First-principles data

When Si: silicon with 2 C and 1 F added, structure 396414 is calculated with PBEsol, the energy from the start is 0.49 eV.